{"formula": "3R-MoS₂", "case": "S-on-Mo antisite (SMo), in the growth that favours it most", "xc": "r²SCAN+rVV10 with HSE06 band edges", "formation energy at the VBM for charge state 0 [eV]": 3.50, "formation energy at the VBM for charge state -1 [eV]": 4.27, "formation energy at the VBM for charge state -2 [eV]": 5.64}
{"formula": "Ag₂W₂O₇", "sg": "P1̄", "case": "Cd replacing Ag (CdAg), site 2i at 0.22 0.21 0.25, in equilibrium with the phases into which the crystal would decompose", "xc": "r²SCAN with HSE06 band edges", "formation energy at the VBM for charge state +1 [eV]": -0.47}